crystal  symmetry  case  functional  result
Hf₃V₂In intermetallic  Cmmm, orthorhombic  -  DFT (PBEsol)  wavenumber of the lowest-lying optical phonon at the Brillouin zone centre (negative if imaginary) 53.20 cm-1
Ca₂NiPtGa intermetallic  Imm2, orthorhombic  -  DFT (PBEsol)  wavenumber of the lowest-lying optical phonon at the Brillouin zone centre (negative if imaginary) 99.58 cm-1
Ca₂MgNBi  P4/mmm, tetragonal  using the Ca₂MgNSb cell parameters  optPBE-vdW  wavenumber of the lowest-lying optical phonon at the Brillouin zone centre (negative if imaginary) 83.98 cm-1
In₂AlBAs₄  Amm2, orthorhombic  at p = 4 GPa  DFT (LDA)  wavenumber of the lowest-lying optical phonon at the Brillouin zone centre (negative if imaginary) 36.53 cm-1
MgPb₅SSe₅  P2/m, monoclinic  (001) in-plane biaxial strain of +4.5%, no out-of-plane cell relaxation  DFT (r2SCAN)  wavenumber of the lowest-lying optical phonon at the Brillouin zone centre (negative if imaginary) -69.81 cm-1
Cd3ZnS3Se  P3m1  -  DFT (PBEsol)  wavenumber of the lowest-lying optical phonon at the Brillouin zone centre (negative if imaginary) 29.50 cm-1
ordered Cs₀.₂₅Rb₀.₂₅K₀.₅I  P2/m, monoclinic  -  DFT (PBEsol)  wavenumber of the lowest-lying optical phonon at the Brillouin zone centre (negative if imaginary) 24.00 cm-1; relative permittivity εr (electronic contribution, averaged over directions) 2.924; n_avg (long-wavelength limit, mean over directions) 1.710
Ca₂Pd₂Li intermetallic  Immm, orthorhombic  -  MACE-MPA-0 (machine-learned potential)  wavenumber of the lowest-lying optical phonon at the Brillouin zone centre (negative if imaginary) 87.35 cm-1